First-principles data

At the r2SCAN+rVV10 level, a Cl atom (in ClGa; bonded to Ga) of reacted GaCl3 (split into ClGa (on Cu) and 2 × Cl (on Cu)) on bare Cu(111) surface (1.14 nm⁻² coverage) (remark: other products may be lower) shows a Cl-Ga bond distance of 2.12 angstrom and a height above the topmost non-hydrogen atom of the adsorbate-free surface of 4.0 angstrom. According to r2SCAN+rVV10, a surface Cl atom (bonded to Ga of the adsorbate; 3.0 Å above the adsorbate-free surface's top heavy atom) beside reacted GaEt3 (split into C4H10ClGa (with Cl from the slab, with no bond to the surface) and C2H5 (on Si)) on chlorine-passivated Si(100)-2×1 surface with a single Cl on every dimer atom (0.85 nm⁻² coverage) (remark: other products may be lower) has a r(Cl_surf–Ga_ads) of 2.18 angstrom. According to r2SCAN+rVV10, a Cl atom (in Cl2Ga; bonded to Ga) of reacted GaCl3 (split into Cl2Ga (on Ir) and Cl (on Ir)) on bare Ir(111) surface (0.98 nm⁻² coverage) (remark: other products may be lower) has a Cl-Ga bond distance of 2.12 angstrom and a height above the topmost non-hydrogen atom of the adsorbate-free surface of 4.0 angstrom.